[PBEsol] hexagonal GdCuIn (#189): atomic volume = 20.7 Å3/atom
[LDA] triclinic Sn₂WMo₂S₁₀ (#1), neutral S-site vacancy (site 3 of 6), 30-atom cell, chemical potentials of the pure elements (remark: doubtful: it includes the strain energy of another functional's geometry): E_f = 1.65 eV
[PBEsol] Ta2NiGe (P21/m), (010) surface, 5.4 Å film: surface formation energy = 2.63 J/m^2
[r2SCAN+SOC] In2NAs (Pmc21), neutral In vacancy (site 2 of 2), 32-atom cell: mean density of states in a window of roughly ±0.4 eV centred on E_F = 0.227 states/eV per atom
[LDA] orthorhombic Ga₃AlP₃As (#25), (1 0 0) slab, thickness t = 9.7 Å: electron affinity = 4.66 eV
[HSE06] rhombohedral MgCdSeTe (#160), (112̄0) slab, thickness t = 6.6 Å: electron affinity = 3.31 eV
[r2SCAN+D3(BJ)] rhombohedral La₂PbI₂ (#166): hole effective mass (harmonic mean over directions) = 0.669 m0
[r2SCAN+rVV10] trigonal Ti₂Co₃Ga (#164), (101̄0) slab, thickness t = 3.5 Å (remark: doubtful): net spin moment = 0.29 μB per atom